Formula, Symmetry, Functional, Result
LaRhAuAl2, P4/nmm, r2SCAN, Fermi-level density of states g(EF) in the presence of SOC 0.49 per eV per atom
TaCoRhPd, No. 47, r2SCAN, Fermi-level density of states g(EF) in the presence of SOC 0.36 per eV per atom
HfAgAu, No. 107, r2SCAN, Fermi-level density of states g(EF) in the presence of SOC 0.30 per eV per atom
CeYPt2, No. 38, r2SCAN, Fermi-level density of states g(EF) in the presence of SOC 1.03 per eV per atom
Sr3Cu4Sn4, No. 71, r2SCAN, Fermi-level density of states g(EF) in the presence of SOC 0.39 per eV per atom
Hf4MnPd3, P4/mmm, r2SCAN, Fermi-level density of states g(EF) in the presence of SOC 0.73 per eV per atom
Pt2GaSn, No. 187, r2SCAN, Fermi-level density of states g(EF) in the presence of SOC 0.35 per eV per atom
La2Rh4Sb3Te, No. 115, r2SCAN, Fermi-level density of states g(EF) in the presence of SOC 0.66 per eV per atom
Sc3Ru3SiSb2, P-62m, r2SCAN, Fermi-level density of states g(EF) in the presence of SOC 0.29 per eV per atom
Nb6MoIr, No. 38, r2SCAN, Fermi-level density of states g(EF) in the presence of SOC 0.51 per eV per atom
V6WGe, No. 200, r2SCAN, Fermi-level density of states g(EF) in the presence of SOC 0.71 per eV per atom
LuV6Sn6, P6/mmm, r2SCAN, Fermi-level density of states g(EF) in the presence of SOC 0.30 per eV per atom
Pd6SnTe, No. 123, r2SCAN, Fermi-level density of states g(EF) in the presence of SOC 0.63 per eV per atom
Na3Sc2PaTe6, C2/m, r²SCAN+rVV10, Fermi-level density of states g(EF) in the presence of SOC 0.58 per eV per atom
MgHfPd2Cu2Al2, No. 115, r2SCAN, Fermi-level density of states g(EF) in the presence of SOC 0.38 per eV per atom
Nb2RhAu, No. 123, r2SCAN, Fermi-level density of states g(EF) in the presence of SOC 0.79 per eV per atom
Y2SbTe, No. 123, r²SCAN+rVV10, Fermi-level density of states g(EF) in the presence of SOC 0.35 per eV per atom
WMo4Si3, No. 140, r2SCAN, Fermi-level density of states g(EF) in the presence of SOC 0.52 per eV per atom
V4Ru5Ir, No. 12, r2SCAN, Fermi-level density of states g(EF) in the presence of SOC 0.65 per eV per atom; E_coh with spin-orbit coupling 5.86 eV atom⁻¹
Ta3Rh4In, No. 51, r2SCAN, Fermi-level density of states g(EF) in the presence of SOC 0.64 per eV per atom
MnRh2IrS8, No. 10, r2SCAN, Fermi-level density of states g(EF) in the presence of SOC 0.51 per eV per atom; E_coh with spin-orbit coupling 4.12 eV atom⁻¹
Sc8CoAu2, No. 12, r2SCAN, Fermi-level density of states g(EF) in the presence of SOC 0.50 per eV per atom
Nb2IrGa3, No. 194, r2SCAN, Fermi-level density of states g(EF) in the presence of SOC 0.39 per eV per atom
Sr2Au4In2Al, No. 139, r2SCAN, Fermi-level density of states g(EF) in the presence of SOC 0.35 per eV per atom
FeAu2, No. 12, r2SCAN, Fermi-level density of states g(EF) in the presence of SOC 0.47 per eV per atom
TmAgSn, No. 186, r2SCAN, Fermi-level density of states g(EF) in the presence of SOC 0.13 per eV per atom
SrIn2Sn2, No. 166, r2SCAN, Fermi-level density of states g(EF) in the presence of SOC 0.38 per eV per atom
CaLaTe2, No. 123, r²SCAN+rVV10, Fermi-level density of states g(EF) in the presence of SOC 0.37 per eV per atom
PtZn2Al6, No. 71, r2SCAN, Fermi-level density of states g(EF) in the presence of SOC 0.25 per eV per atom; E_coh with spin-orbit coupling 3.64 eV atom⁻¹
ScHfNiCu, No. 216, r2SCAN, Fermi-level density of states g(EF) in the presence of SOC 0.58 per eV per atom; E_coh with spin-orbit coupling 4.93 eV atom⁻¹
PdPtAu2, No. 123, r2SCAN, Fermi-level density of states g(EF) in the presence of SOC 0.65 per eV per atom
TiNbAu, P21/m, r2SCAN, Fermi-level density of states g(EF) in the presence of SOC 0.80 per eV per atom